## Cu [Fm-3m], adsorbed atomic Cl on the (100) surface, unreconstructed, with the step along [011], on the vicinal (9 -1 1) surface with terraces 11.4 Å wide, one Cl per 7.6 Å of step
PBEsol results
remark: not checked against measurements
terrace-to-step segregation energy (lowest-energy site on each, positive for enrichment at steps): 0.12 eV
change in step energy per unit length on moving Cl from the terrace to the step: -16 meV/Å
log₁₀(θ_step/θ_terrace) for the most favorable step and terrace sites in the dilute Boltzmann limit at 25 °C: 2.0
log₁₀(θ_step/θ_terrace) for the most favorable step and terrace sites in the dilute Boltzmann limit at 200 °C: 1.3
log₁₀(θ_step/θ_terrace) for the most favorable step and terrace sites in the dilute Boltzmann limit at 400 °C: 0.9